At the RPBE level, volume diffusion of Si in fcc Ir (remark: the same calculation in r2SCAN missed its lab check) shows a Si–V pair migration energy (Ir sites) of 1.57 eV.